Simulation summary

r2SCAN+rVV10 gives an isolated slab with 8 metal-atom layers built from bulk ferroelectric Pca21 HfO2 in the (101) orientation (polarization axis c, -1.5% applied biaxial strain, 1 OH⁻ bound to the positively poled surface and as many H⁺ to the negatively poled one per 35 Å² cell) (remark: not checked against measurements) a tension-positive in-plane stress of the strain-matched bulk in the direction of the 4.94 Å cell edge of -6.95 GPa, an in-plane σ_bulk perpendicular to the 4.94 Å cell edge at the same strain (σ > 0 in tension) of -6.37 GPa, a magnitude of the in-plane shear stress along the 4.94 Å cell edge in the bulk crystal at the same strain of 0.06 GPa, a surface stress along the 4.94 Å cell edge (tensile positive) of 1.13 N/m, a surface stress component perpendicular to the 4.94 Å axis (positive in tension) of 5.78 N/m and a shear surface stress abs(f_12) (axis 1 along the 4.94 Å lattice vector) of 1.47 N/m.